Calculated properties

bare W(110), surface W atom (bonded to 10 W, and to N of the adsorbate; level with the adsorbate-free surface's top heavy atom; one of 4 alike) beside adsorbed atomic N, coverage 0.88 per nm² / PBEsol ΔSCF on r2SCAN+rVV10 geometries (remark: its lab check passed, but had no case like this) / EB(W 4f7/2) (EF = 0, calibrated to one experimental line) 31.39 eV / ΔBE(W 4f7/2) vs. the substrate peak 0.00 eV